DFT results

Compound & Space group & System & Method & Remark & Result \\
\hline
neutral Y atom interacting with a neutral Nb atom in vacuum & - & lowest electronic state found, unrestricted calculation & scalar-relativistic ωB97M-V & unlike r2SCAN's & net number of unpaired electrons at 0.3 Å 2; net number of unpaired electrons at 1.3 Å 2; net number of unpaired electrons at 1.4 Å 2; net number of unpaired electrons at 1.5 Å 2; net number of unpaired electrons at 1.6 Å 2; net number of unpaired electrons at 1.8 Å 2 \\
the aqueous cleavage of the Si-O bond of Si(OH)2(O⁻)-OSiH3 (a cluster model of SiO2 in an alkali) by OH⁻ & - & 3 further explicit waters, etchant at 1 mol/L, associative path & LC-ωPBE-D3(BJ)/SMD//B3LYP-D4 & this method missed its lab check; the change with temperature is unreliable; continuum solvation is poor at so high a charge & per-bond log10 TST rate (rate in s⁻¹) for 1 M etchant at T = 80 °C 2.2 \\
an isolated pair of neutral Xe and W atoms & - & lowest electronic state found, relative to the separate atoms & scalar-relativistic ωB97M-V & not checked against measurements; lacks spin-orbit coupling, which matters here & interaction energy at a separation of 2 Å 6.310 eV; interaction energy at a separation of 2.2 Å 2.846 eV; interaction energy at a separation of 2.4 Å 1.319 eV; interaction energy at a separation of 2.6 Å 0.672 eV; interaction energy at a separation of 2.8 Å 0.299 eV; interaction energy at a separation of 3 Å 0.133 eV \\
PH₃ on Si-terminated RhSi(011) (MnP prototype, axes b < a < c) & - & - & RPBE//rev-vdW-DF2 & the same calculation in rev-vdW-DF2 missed its lab check on binding energies & Gibbs adsorption energy within the harmonic approximation at 200 °C and 10 Pa 0.66 eV; Gibbs adsorption energy within the harmonic approximation at 300 °C and 10 Pa 0.90 eV; Gibbs adsorption energy within the harmonic approximation at 400 °C and 10 Pa 1.13 eV \\
InGaZnO₄ (amorphous, low density, 5.24 g/cm³) & - & O atom (bonded to 1 In, 1 Ga and 1 Zn at 1.82 to 2.07 Å), defect-free, melt-quenched sample 4 & HSE06 on r2SCAN geometries & such values missed their lab check; a learned potential made the glass & C_Q(¹⁷O) 5.69 MHz \\
dissociation of adsorbed W(CH₂)(CH₃)₅ into adsorbed W(CH₃)₅ and CH₂ on the Si-terminated (112) surface of tetragonal WSi₂ & - & - & harmonic transition-state theory on RPBE//rev-vdW-DF2 & the surface itself rearranges; the barrier may be far too high, as the path may not begin at the reactant's lowest pose; no saddle, as the path falls straight to the products & lg(k_fwd/s⁻¹) at 200 °C 0.4; lg(k_fwd/s⁻¹) at 300 °C 2.2; lg(k_fwd/s⁻¹) at 400 °C 3.5; log₁₀(k_−1/s⁻¹), reverse step, per site with θ = 1 for each reacting adsorbate, T = 300 °C 5.4 \\
elementary step *MoOCl₃ → *MoCl₃ + *O on tetragonal-phase MoSi₂(110) with mixed Mo/Si termination & - & - & r2SCAN+rVV10//rev-vdW-DF2 & this method puts whole depositions too far uphill & ΔEr (each adsorbed species calculated separately) 0.01 eV \\
a-HfO₂ and a-SiO₂ between two TiN(001) electrodes (+1.7 O/nm²) & - & added O atom (bonded to 1 Ti at 2.02 Å and 2 Hf at 2.08 to 2.09 Å; 2.0 Å into the amorphous HfO2 from the electrode's outer plane) at interstitial O (2.0 Å into the amorphous HfO2 from the electrode's outer plane) in a stack & r2SCAN meta-GGA & one small model of the interface; includes a wider rearrangement of the stack; atoms move off their sites & ground-state Bader charge of O -1.34 e; number of screening electrons drawn onto the core-hole atom in states within roughly 1 eV of the Fermi energy -0.01 \\
Al₃Sc & Pm3̄m, #221 & Ta_Al at the (111) APB, one half-crystal displaced by 1/2[11̄0] relative to the other & r2SCAN (VASP) & not checked against measurements & E_seg at the site nearest the fault plane, negative for binding -0.196 eV; ΔE_seg (most favorable site near the fault, negative = segregation favored) -1.440 eV; change in the fault energy per 1% of sites (of the Al sites, estimated for a dilute random solution) -18.1 mJ/m² \\
β-ZrF₄(100) slab & - & reaction Zr* + 4 F* + 2 CH3OH(g) → Zr vacancy + ZrF2(OCH3)2(g) + 2 HF(g) at a top Zr atom (originally bonded to 6 F), 1.54 nm² surface cell & HSE06-D3(BJ)//r2SCAN+rVV10 & r2SCAN+rVV10 missed its lab check on which materials etch & overall ΔE per removed atom 3.83 eV \\
WO2Cl2 adsorbed on α-cristobalite SiO2(101) with 4.9 single silanols per nm² & - & coverage 0.61 per nm², intact & r2SCAN+rVV10 & this method missed its lab check & adsorption energy, negative when adsorption is favourable -0.89 eV \\
TaN & P6̄m2, #187 & WC-type, [0001] tension under a constant hydrostatic pressure of 8 GPa, other stress components relaxed, stress and strain relative to the hydrostatic state & r2SCAN meta-GGA & past the first instability in r2SCAN & true stress σ at a tensile strain of 17.5% 103.3 GPa; true stress σ at a tensile strain of 20% 111.6 GPa; true stress σ at a tensile strain of 22.5% 118.5 GPa; true stress σ at a tensile strain of 25% 124.1 GPa; true stress σ at a tensile strain of 27.5% 128.3 GPa; true stress σ at a tensile strain of 30% 130.9 GPa \\
non-crystalline In-Zn oxide of metal composition In:Zn = 1:5 & - & Zn atom (neighbours O at 1.92, 1.95, 1.98 and 2.04 Å; nearest metal Zn at 2.75 Å; 2.43 Å from the defect) at interstitial H (charge +1; as a hydroxyl; nearest metals Zn at 2.4 Å, Zn at 2.4 Å, Zn at 2.6 Å, Zn at 2.7 Å and Zn at 2.7 Å) & LAK ΔSCF on r2SCAN geometries & not checked against measurements; a learned potential made the glass; without the cell's charged background, about 0.2 eV higher per unit of positive charge & core-electron binding energy shift ΔCEBE of Zn 2p from the Zn mean in the defect-free film 0.17 eV \\
a-Al₂O₃ with a surface OH coverage of 7.2 per nm² & - & reaction [C2H5O]* + Ru(tmm)(CO)3 → [C2H5O]Ru(tmm)(CO)2* + CO (Ru(tmm)(CO)3 = tricarbonyl(trimethylenemethane)ruthenium) at a full inhibitor layer of ethanol (bound by EtOH + OH* → C2H5O* + H2O; 5.4 per nm²), less one molecule per cell,, surface cell area 1.11 nm², p = 10 Pa & transition-state theory on HSE06-D3(BJ)//r2SCAN+rVV10 & not checked against measurements; a spectator ligand has slipped on or left its metal; from a constrained structure, not a true saddle; one patch of a glass that a learned potential made; the slab has a lower form; the true top may be higher; with estimated vibrations & Arrhenius activation energy referenced to the adsorbed state at 250 °C 2.49 eV; log10 of the first-order rate constant for reaction of the adsorbed species, in s⁻¹, at 250 °C -10.9; base-10 logarithm of the reactive sticking coefficient, 250 °C -22.2 \\
diamond-cubic Ge & Fd-3m & Ga on Ge's site, at the measured lattice, charge -1, atom: Ge with 1 Ga at 2.42 Å and 3 Ge at 2.44 to 2.45 Å, 2.4 Å from the defect & r2SCAN meta-GGA & - & ground-state Bader charge of Ge -0.09 e; change in Ge Bader charge relative to the perfect crystal -0.09 e \\
monoclinic HfO₂ & P2₁/c, #14 & defect pair of the H interstitial and F incorporated on the O sublattice, O site, CN = 3 (Hf), d_avg = 2.08 Å, M = 1 μB (q = -1), 0 μB (q = -2), metastable at q = -2 & HISS & one charge is never the lowest (negative U); this method missed its lab check & double acceptor level (2−/−) above Ev 6.53 eV; double acceptor level (2−/−) below Ec 0.05 eV \\